{"compound": "Sr2SnTiO6", "space_group": "Pmm2", "method": "DFT-HSE06", "calculated band gap [eV]": 3.96}
{"compound": "SnSiC2", "space_group": "P-4m2", "system": "(110) plane strained biaxially by +3%, remaining dimensions unchanged", "method": "DFT-PBEsol", "calculated band gap [eV]": 0.83}
{"compound": "Ba2Ge2S3Se3", "space_group": "C2/m", "method": "HSEsol", "calculated band gap [eV]": 0.00}
{"compound": "HgGaSn2O6", "space_group": "R3", "system": "+1% equibiaxial strain in (0001)", "method": "DFT-PBEsol", "calculated band gap [eV]": 0.00}
{"compound": "ScGe2BiO6", "space_group": "Amm2", "method": "DFT-r2SCAN", "calculated band gap [eV]": 0.00}
{"compound": "CsLiWO4", "space_group": "I-4", "method": "DFT (LDA)", "calculated band gap [eV]": 4.83}
{"compound": "CsAgP2S6", "space_group": "Imm2", "method": "DFT-HSE06", "calculated band gap [eV]": 1.98}
{"compound": "MoSSe", "system": "atomically thin sheet, uniaxial strain of +3.6% parallel to the shortest primitive vector, no Poisson relaxation", "method": "WC", "calculated band gap [eV]": 1.18}